Computed values

rhombohedral Ag₃S₃TaTe (R3m) by MACE-MPA-0 (machine-learned potential) => compression modulus 19 GPa
monoclinic Co₇Nb₂ (C2/m) by PBEsol+DMFT => long-time d-shell moment in the paramagnet (maximum over sites) 0.409 μB, max. instantaneous d moment 1.747 μB, ratio of the quasiparticle effective mass to the band mass 1.593
tetragonal CdH₁₀K₆Zn (I4̄2m), (001)-plane biaxial strain: +1% by HSE06@PBE => theoretical smallest valence-to-conduction band gap at the same k-point 4.712 eV
tetragonal CS₂ (P4₂/mnm), at a pressure of 1 GPa by r²SCAN+D3(BJ) => cell volume per atom 24 Å^3/atom
monoclinic MgPbSnTe₃ (C2/m), C2 ordering, 57% unlike pairs by mBJ => m_h* (harmonic average over directions) 0.156 m_0
tetragonal Mg₂P₂Sr (I4/mmm), in the BaMg₂P₂ lattice by B3PW91 => theoretical bandgap energy 1.8 eV
monoclinic AlO₆V₂ (C2/m), in the V₂InO₆ lattice by optB88-vdW => density of electronic states g(E) within roughly 0.2 eV on either side of the Fermi level 0.341 states/eV per atom, spin polarization near E_F 98.87 %, highest spin magnetic moment among all atomic sites 0.508 μB
orthorhombic Hg₃La₂Pt₃ (Amm2), (001)-plane biaxial strain: -2.4% by DFT (PBEsol) => cell volume per atom 22 Å^3/atom
LuSiO (R-3m) by MS1 => cell volume per atom 16 Å^3/atom
MgHgGe2P4 (I-4), -2.4% uniaxial strain along [001] by DFT (PBEsol) => m_h* (harmonic average over directions) 0.235 m_0, 50th-percentile optical transition energy 3.467 eV, total energy per atom referenced to zero strain 2.068 meV atom⁻¹, uniaxial stress σ (positive in tension) -1.193 GPa
trigonal AsCaO₆Sb (P312) by hybrid DFT (HSE06) => theoretical bandgap energy 5.0 eV
rhombohedral Al₃C₅W₂ (R3̄m) by DFT (PBEsol) => cell volume per atom 10 Å^3/atom
monoclinic AgPd₅ (C2/m), (001)-plane biaxial strain: +2% by DFT (LDA) => theoretical bandgap energy 0.0 eV
triclinic MnC₁₈N₅H₁₆O₄ (P1̄), under uniaxial strain of +3% in the [001] direction by hybrid DFT (HSE06) => highest spin magnetic moment among all atomic sites 3.438 μB
orthorhombic C₂N₂ (Pbca), (001)-plane biaxial strain: +2% by HSEsol => theoretical bandgap energy 6.2 eV
S (R-3), at 1.5 GPa by rev-vdW-DF2 => theoretical bandgap energy 1.7 eV; vs measured: S (Fddd) at ambient pressure: band gap 2.5 eV